Calculated properties

Task: estimate the r2SCAN result for Sc3SiS2 in Immm.
Answer: calculated density 3.36 g/cc, E_hull (compound itself excluded from the hull) 10 meV per atom, cohesive energy 5.48 eV per atom and D(E_F) 0.29 per eV per atom

Q: What does G₀W₀@r2SCAN, before the exciton give for CsMg(BF4)3 in R-3c?
A: The calculated G₀W₀ quasiparticle gap (excitonic effects neglected) is 13.51 eV.

Q: What does HSE06 give for Ni2CdPb in Fm-3m, #225?
A: The calculated band gap E_g is 0.00 eV.

Task: estimate the r2SCAN+D4 result for a (21-34)-oriented GaSbPo2 surface in R-3m, #166.
Answer: surface energy 0.35 J/m²

Task: estimate the PBEsol result for VAl3C3 in R3m, #160.
Answer: B_0 169 GPa

Q: What does r2SCAN+rVV10 give for Sb2SiS5 in P2/c?
A: The net magnetization is 0.00 Bohr magnetons per atom.

Task: estimate the r2SCAN result for LaAu2InO4 in P4mm, #99.
Answer: net magnetization 0.00 Bohr magnetons per atom

Q: What does HSE06 give for TiGeMoO6 in P-421m, #113?
A: The calculated E_g (direct) is 0.88 eV and the calculated density is 5.61 g/cc.

Task: estimate the r2SCAN+U result for BaMnTaO5 in C2/m, #12.
Answer: average volume per atom 13.3 A^3/atom

Task: estimate the r2SCAN result for AlGe2N3 in P3m1.
Answer: calculated density 4.64 g/cc, E_hull (compound itself excluded from the hull) 168 meV per atom and cohesive energy 4.76 eV per atom

Q: What does HSE06 give for Ca2SiO4 in Pna21, #33?
A: The calculated E_g (direct) is 6.09 eV.

Q: What does r2SCAN+rVV10 give for In2RuMoSe6 in R-3m?
A: The calculated density is 6.46 g/cc, the E_hull (compound itself excluded from the hull) is 232 meV per atom, the cohesive energy is 3.84 eV per atom and the D(E_F) is 0.34 per eV per atom.

Q: What does r2SCAN give for Ba3Cu2O5 in Cmcm, #63?
A: The maximum on-site magnetic moment is 0.48 Bohr magnetons and the saturation magnetic polarisation J_s is 0.00 T.

Task: estimate the r2SCAN result for MnRu in P-6m2.
Answer: calculated density 9.56 g/cc, E_hull (compound itself excluded from the hull) 92 meV per atom, cohesive energy 4.79 eV per atom and D(E_F) 0.77 per eV per atom

Q: What does r2SCAN+U give for SrLaCuRuO6 in Pc, #7?
A: The net magnetization is 0.00 Bohr magnetons per atom.

Q: What does r2SCAN give for Ga3AlO6 in P-1?
A: The net magnetization is 0.00 Bohr magnetons per atom.

Q: What does HSE06 give for Cs4NaPbNS3 in P-1, #2?
A: The net magnetization is 0.00 Bohr magnetons per atom.

Task: estimate the r2SCAN+U result for BaCo2RuO5 in Cm, #8 (remark: the magnetic order is undecided).
Answer: saturation magnetic polarisation J_s 0.13 T and Fermi-level spin polarization magnitude 100 %

Task: estimate the r2SCAN+rVV10 result for Ta4SnAs5 in Cm, #8.
Answer: average volume per atom 18.3 A^3/atom

Q: What does r2SCAN+U give for La2CuAlO6 in R32, #155?
A: The B_0 is 185 GPa.

Q: What does r2SCAN+rVV10 give for HfCO4 in I41/amd, #141?
A: The average volume per atom is 9.2 A^3/atom.

Q: What does r2SCAN give for CaNF in C2/m?
A: The average volume per atom is 13.3 A^3/atom.

Q: What does r2SCAN give for a (113)-oriented FeAg surface in P4/mmm, #123?
A: The surface energy is 1.41 J/m².

Q: What does r2SCAN give for BaCaGe in P63/mmc?
A: The average volume per atom is 33.5 A^3/atom.